DFT results

monoclinic ZrO$_2$, zirconium vacancy, charge -1, spin 1/2, about C1 symmetry, nucleus: Zr with 7 O at 1.92 to 2.75 Å, 2.75 Å from the atom with the most spin by DFT-HSE06 (remark: the state is in doubt) -> e²qQ/h (⁹¹Zr) -65.6 MHz, quadrupolar asymmetry parameter η$_Q$ 0.79, site spin magnetisation (Voronoi-cell integration) -0.004 electrons, s-projected spin magnetization within the atom's PAW sphere -0.001 electrons, d-orbital spin population in the atom's PAW sphere -0.002 electrons